AgCu$_{3}$Mg$_{4}$Sb$_{4}$ in P$\bar{4}$3m, cubic | HSE06 (remark: doubtful: it includes the strain energy of another functional's geometry) | ΔH$_{mix}$ relative to MgAgSb (F$\bar{4}$3m) and MgCuSb (F$\bar{4}$3m) 3.385 meV/atom
AgCuMg$_{2}$Sb$_{2}$ in P$\bar{4}$m2, tetragonal | r²SCAN+D4 (remark: doubtful: it includes the strain energy of another functional's geometry) | ΔH$_{mix}$ relative to MgAgSb (F$\bar{4}$3m) and MgCuSb (F$\bar{4}$3m) 5.683 meV/atom